Q: What does r2SCAN give for Hf4Zr4C7N (Cm)?
A: The DOS near E_F (about ±0.4 eV) is 0.150 states/eV per atom.

Q: What does HSE06 give for platinum on the palladium site (12-fold site) in HfPd5Al (P4/mmm) (site fraction 1/20)?
A: The DOS near E_F (about ±0.4 eV) is 0.150 states/eV per atom.

Task: estimate the r2SCAN+rVV10+SOC result for Sb substituting for Pb (site 2 of 2) in PbO (P63mc) (1 in 16).
Answer: ΔE_sub 0.55 eV

Q: What does HSE06 give for a neutral Ba vacancy in Ba2Pt6BSb (R-3m) (30-atom cell)?
A: The DOS near E_F (about ±0.4 eV) is 0.365 states/eV per atom.

Task: estimate the r2SCAN result for the (100) surface of ScZr2Zn5 (I4/mmm) (8.9 Å film).
Answer: average distance from each atom to its closest neighbor 2.708 Å, z_max − z_min of the slab's atomic positions 7.078 Å and min. internuclear distance 2.643 Å

Q: What does HISS give for the Sc4Bi2O(100) surface (I4/mmm) (6.4 Å thick film) (remark: doubtful: it includes the strain energy of another functional's geometry)?
A: The surface formation energy is 0.94 J m-2.

Task: estimate the HISS result for La2PdO2 (I4/mmm).
Answer: computed direct band gap 0.460 eV

Q: What does PBEsol give for silver on the mercury site (10-fold site) in Ba3Hg10In (C2/m) (site fraction 1/20)?
A: The DOS near E_F (about ±0.4 eV) is 0.503 states/eV per atom.

Q: What does r2SCAN+SOC give for Ag substituting for Mg in MgScCu4 (F-43m) (12.5% Ag)?
A: The DOS near E_F (about ±0.4 eV) is 0.488 states/eV per atom.

Q: What does EAM (force field) give for PdNiCu4 (P4/mmm) (remark: doubtful: it relaxed to a cell whose proportions differ from the given one's by over 8%)?
A: The bulk modulus is 132 GPa.

Q: What does r2SCAN give for Y2CuGeBi (P63/mmc)?
A: The a is 4.268 Å and the lattice constant c is 15.10 Å.

Task: estimate the SevenNet-l3i5 (machine-learned potential) result for Zn3PbS4 (Pm-3m).
Answer: bulk modulus 75 GPa